With rev-vdW-DF2, we obtain for the band of the Hf-O stretch of O bonded to Hf and Zn (mixed with the motion of the slab's own bonds; one mode per cell) at the reacting site after the step Hf-O-H* + ZnEt2 → Hf-O-ZnEt* + C2H6 (earlier: HfCl4 binds at O-H and loses Cl as HCl, then H2O replaces the grafted group's Cl with OH, releasing HCl (three times)) on hydroxylated α-cristobalite SiO$_{2}$(101) (single silanols, 4.9 OH/nm²) (1.6 nm² cell) (remark: such values missed their lab check in r2SCAN+rVV10; the product may have lower forms; less sure, as it couples to atoms that were held) a harmonic frequency of 651 cm^-1.